Calculated properties

monoclinic KCN<sub>4</sub>HO<sub>5</sub> in Cc, No. 9, neutral nitrogen vacancy (V<sub>N</sub>) (site 3 of 4), 24-atom cell
functional: DD-RSH-CAM
remark: doubtful
calculated widest gap in the density of states around E<sub>F</sub>: 6.156 eV